Simulation summary

formula & symmetry & case & theory & remark & molybdenum–carbon distance for the 4 closest carbon neighbors [Å] \\
\hline
cubic carbon & Fd-3m, #227 & substitutional Mo impurity, defect charge +1, spin magnetic moment 1 μ$_{B}$ & GGA-PBEsol & rough, as its electronic state depends on the k-points & 1.85 \\